Calculated properties

With HSE06, we obtain for PtW8O23 (P1) a net spin moment of 0.00 μB/atom.
With r2SCAN, we obtain for Na3CuMo2O8 (C2/m) a net spin moment of 0.00 μB/atom.
Calculations on Zr3Tl2C2 (R-3m) with r2SCAN yield a net spin moment of 0.00 μB/atom.
With r2SCAN, we obtain for Hf2Zr2Tl2C3 (P-3m1) a net spin moment of 0.00 μB/atom.
With r2SCAN+rVV10, we obtain for Co8TaSe18 (R-3m) a net spin moment of 0.00 μB/atom.
With r2SCAN+rVV10, we obtain for RbKNaBiTe3 (P213) a net spin moment of 0.00 μB/atom.
With r2SCAN, we obtain for LiCaGaN2 (P21/c) a net spin moment of 0.00 μB/atom.
Calculations on MgCd2BeTe4 (I-4) with PBEsol yield a net spin moment of 0.00 μB/atom.